DFT results

Crystal & Space group & Case & Functional & Result \\
\hline
orthorhombic BrCl$_{3}$Cs$_{2}$I$_{2}$Sn & Fmm2, orthorhombic & +3% (100) biaxial strain & r²SCAN+D3(BJ) & lowest optical phonon at the zone centre (negative if imaginary) 16.59 cm⁻¹; mean electronic relative permittivity 3.425; long-wavelength refractive index (mean over directions) 1.851 \\
orthorhombic Hg$_{3}$MgS$_{2}$Se$_{2}$ & Fmm2, orthorhombic & - & PET-OMat-S (machine-learned potential) & volume 27.8 Å³ per atom \\